1. karrooite (MgTi2O5) (space group Cmcm), Ta substituting for Ti, 1 in 12: PET-OMat-S+D3(BJ) (machine-learned potential) ΔE_sub 0.39 eV